Simulation summary

With DFT (PBEsol), we obtain for Rh2Ni3 (I4/mmm, no. 139) a lowest q = 0 optical phonon frequency ν_opt (minus sign if imaginary) of 111.3 1/cm.
With rev-vdW-DF2, we obtain for Pb3CdSe4 (Amm2, no. 38) (at 1 GPa) a median of the energy distribution of optical transitions of 2.537 eV.
With HSE06+D3(BJ), we obtain for C13H10N4S5 (C2, no. 5) a theoretical bandgap of 1.20 eV.
With MGGAC, we obtain for BaHg2P2 (P-3m1, no. 164) (on the lattice of RaHg2P2) (remark: doubtful: the gap is so narrow that the bands may be crossed or inverted) a theoretical bandgap of 0.11 eV.
Calculations on ScZr2Rh4Zn (R-3m) with r2SCAN meta-GGA yield a theoretical bandgap of 0.00 eV.
Calculations on TiCrP (P-62m, no. 189) with LAK yield a density of states within about 0.2 eV of the Fermi energy of 0.503 states/eV per atom.
With PBEsol+DMFT, we obtain for Sc3TiSn2N2 (P3m1, no. 156) (+1.6% biaxial strain in the (0001) plane) a theoretical bandgap of 0.00 eV.
With DFT (PBEsol), we obtain for Ni2Si (Fm-3m) (on the lattice of Pd2Si) a theoretical bandgap of 0.00 eV. Measurements on unstrained Ni2Si (Pnma) find a band gap of 0 eV (metallic, no gap).
Calculations on Sc2PAlO6 (R3, no. 146) (on the lattice of Sc2VAlO6) with r2SCAN meta-GGA yield a mean nearest-neighbor separation of 1.753 Å and an average distance from the P site to its 6 nearest neighbors of 2.127 Å.
With PBE+U, we obtain for Sr5MoCr4O15 (P1) a maximum local spin moment of 2.830 Bohr magnetons.
Calculations on Pd4Ag5 (Immm) with EAM (force field) (remark: without LO-TO splitting) yield an ω_max(Γ) of 176 1/cm.
Calculations on WMo2Se2Te4 (P-6m2, no. 187) with PBE0 yield a theoretical direct gap Eg,dir of 1.564 eV.
Calculations on Ag4Cu5 (I4/mmm, no. 139) with EAM (force field) (remark: doubtful: it relaxed to a cell whose proportions differ from the given one's by over 8%) yield an average volume per atom of 14.6 Å³/atom.
With DFT-LDA, we obtain for Pt4NiCu5 (C2/m, no. 12) a density of states within about 0.2 eV of the Fermi energy of 0.993 states/eV per atom and a maximum local spin moment of 0.005 Bohr magnetons.
With MS0, we obtain for AgPtAu6 (I4/mmm) a density of states within about 0.2 eV of the Fermi energy of 0.330 states/eV per atom.
Calculations on Co2Cu3NiAl6 (Pm) (+1.5% uniaxial strain along [001]) with WC yield a density of states within about 0.4 eV of the Fermi energy of 0.382 states/eV per atom.